DFT results

compound, symmetry, case, theory, remark, directionally averaged hole effective mass (harmonic mean) [m_e]
ferroelectric orthorhombic HfO2, -, -, r²SCAN, -, 1.899
NaCaTlGe, "F-43m, cubic", -, mBJ, doubtful: the gap is so narrow that the bands may be inverted, 0.094
CsNa2AsSe4, "I-42m, tetragonal", -, SCAN+rVV10, -, 1.737
K2PdH6, "Fm-3m, cubic", -, LDA, doubtful, 2.220
Au3NbSeTe3, "R3m, rhombohedral", -, WC, -, 0.266
Li2GeTe3, "P1, triclinic", -, PBEsol, doubtful, 0.769
AgAlS2, "R-3m, rhombohedral", -, WC, -, 0.654
InAl4As4Sb, "I-4m2, tetragonal", (001) in-plane biaxial strain of +2.4%, TASK, -, 0.262